| crystal | case | functional | remark | E_des (product) [eV] |
|---|---|---|---|---|
| a-SiO2 surface, OH coverage 4.1 nm⁻² | reaction O-H* + (O)2WF4* → (O)3WF3* + HF (later ligand exchange; following O-H* + WF6 → O-WF5* + HF and then O-H* + O-WF5* → (O)2WF4* + HF; the grafted W is bonded to two O of the surface), surface cell area 1.45 nm² | HSE06-D3(BJ)//r2SCAN+rVV10 | not checked against measurements; includes a rearrangement after desorption; may be largely strain; one patch of a glass that a learned potential made | -0.96 |